Simulation summary

## H₂Se adsorbate on a clean TiSi₂(001) substrate (C54 phase), coverage 0.64 per nm², intact
rev-vdW-DF2 results
remark: the thin slab distorts; the surface is metastable, as it has a lower form; at best metastable, as a reacted form is lower in r2SCAN+rVV10
shortest Se-Ti bond length between adsorbate and surface: 2.71 Å